CaC2-type BaO2, (001) surface plane, t_film = 16.9 Å by HSE06@PBE => theoretical direct gap E_g,dir 4.021 eV
Sc4AlN5 in C2/m by DFT-PBEsol (remark: doubtful: the gap is so narrow that the bands may be crossed or inverted) => theoretical direct gap E_g,dir 1.230 eV